crystal & case & theory & remark & energy of the crystal that it was cut from relative to the bulk monoclinic (P21/c) phase [meV per cation] \\
\hline
a free-standing (100) film of 6 cation layers cut from tetragonal (P42/nmc) ZrO2 & indexed on a 3.6 × 3.6 × 5.2 Å cell, bare & r²SCAN+rVV10 & not checked against measurements & 60.9 \\
freestanding HfO₂ membrane with (011) faces and 8 cation layers, derived from the polar oIII polymorph (Pca2_1) & bulk P along [001], HF surface density of 1 per 37 Å² on each of the two faces & LDA on r²SCAN+rVV10 geometries & not checked against measurements & 48.6 \\
a free-standing (011) film of 8 cation layers cut from polar orthorhombic (Pca21) Hf0.5Zr0.5O2 & polar axis c, Hf and Zr in alternate planes, with 3 H2O taken up on each face per 37 Å² cell & PBEsol on r²SCAN+rVV10 geometries & not checked against measurements & 55.2 \\